First-principles data

BaCuSb(11-20) surface (space group No. 194), 6.8 Å thick by PET-OMat-S (machine-learned potential) -> surface energy per unit area 0.61 J/m²
ScZr2Au6(010) surface (space group No. 12), 15.3 Å thick by HISS (remark: doubtful: it includes the strain energy of another functional's geometry) -> surface energy per unit area 1.08 J/m²
Ca2Pt4ZnSn3 (space group No. 115), neutral calcium vacancy (VCa), 30-atom cell, chemical potentials of the pure elements by r²SCAN -> energy of formation 3.18 eV
Mg2La3Ag (space group No. 123) by WC -> near-Fermi-level density of states (DOS, window half-width ≈ 0.4 eV) 1.047 states/eV per atom
BaCa3Sr4Cd8 (space group No. 160) by HISS -> theoretical E_gap 0.00 eV
Sb2S3 (space group No. 11), 2D form, 2-layer-thick film by rVV10 -> E_vac − E_VBM 5.31 eV
HfTiGa4Al6 (space group No. 121) by r²SCAN+D3(BJ)-ATM -> near-Fermi-level density of states (DOS, window half-width ≈ 0.4 eV) 0.382 states/eV per atom
MnMoP2 (space group P63/mmc) by HSE (remark: doubtful: it includes the strain energy of another functional's geometry) -> ΔEf -0.44 eV per atom
InGa2AlP4 (space group No. 1), neutral indium-on-aluminum antisite defect (InAl), 48-atom cell, chemical potentials of the pure elements by HSE (remark: doubtful: it includes the strain energy of another functional's geometry) -> energy of formation 0.89 eV
Cs2Mg2KTlTe4 (space group No. 8) by HSE -> ΔEf -1.01 eV per atom
Sr6SeTe5(010) surface (space group No. 12), 20.8 Å thick by EV93 -> EA 2.17 eV
Ga5AsNSb3 (space group No. 8) by BEEF-vdW -> theoretical E_gap 0.00 eV
LaYAg2 (space group P4/mmm), (110) surface, 7.7 Å film by SCAN+rVV10 -> near-Fermi-level density of states (DOS, window half-width ≈ 0.2 eV) 0.889 states/eV per atom
BaMnAs2O8 (space group No. 12) by MGGAC (remark: not the ground state) -> largest local magnetic moment (spin contribution) 2.789 μ_B
Ti2Ni12AlGa (space group No. 139) by AM05 -> near-Fermi-level density of states (DOS, window half-width ≈ 0.4 eV) 0.817 states/eV per atom
Sc4GaC2Sb (space group No. 187) by GGA-PBEsol -> C33 191.1 GPa, C44 56.39 GPa, Poisson's ratio (Voigt–Reuss–Hill average) 0.235, longitudinal acoustic velocity (polycrystalline average) 6.225 km/s, shear sound speed (polycrystalline) 3.663 km/s, Debye temperature (elastic) 468.8 K
Ta3Mo (space group Immm), neutral Ta vacancy (site 2 of 2), 36-atom cell by SOGGA -> near-Fermi-level density of states (DOS, window half-width ≈ 0.4 eV) 0.972 states/eV per atom
Ba4AlIn3Sn4H4 (space group P3m1) by GGA-PBEsol -> direction-averaged hole mass mh (harmonic mean) 0.074 m_0, enthalpy of mixing ΔH_mix from the P3m1 end members BaInSnH and BaAlSnH 1.409 meV per atom
Y3RhIn2Al3 (space group No. 189) by GGA-PBEsol -> C44 77.34 GPa, Poisson's ratio (Voigt–Reuss–Hill average) 0.233, longitudinal acoustic velocity (polycrystalline average) 5.203 km/s, shear sound speed (polycrystalline) 3.070 km/s, Debye temperature (elastic) 365.6 K
RbCuTe3 (space group C2/c), Pd substituting for Cu, 1 in 6 by rev-vdW-DF2 -> near-Fermi-level density of states (DOS, window half-width ≈ 0.4 eV) 0.403 states/eV per atom
Mn4GeS8, (001) slab, with a thickness of about 14 Å, orientation given in the ordered crystal's own axes by GGA-PBEsol -> E_vac − EF 4.97 eV
CaVAs2O8(100) surface (space group No. 12), 8.0 Å thick by HSE -> total magnetic moment per atom 0.08 μ_B/atom
Ca4NBiSe (space group No. 63) by HISS -> theoretical max. energy gap near EF 1.862 eV, theoretical highest occupied to lowest unoccupied eigenvalue gap 1.862 eV
Mg8Pd2Sn3 (space group No. 65) by GGA-PBEsol -> near-Fermi-level density of states (DOS, window half-width ≈ 0.4 eV) 0.326 states/eV per atom